First-principles data

[PBEsol] Cs2ZnCl4F (P4/mmm) (remark: doubtful: the cell and its end members may not have kept one structure): energy of mixing from Cs2ZnF5 and Cs2ZnCl5 in the P4/mmm structure = 22.30 meV/atom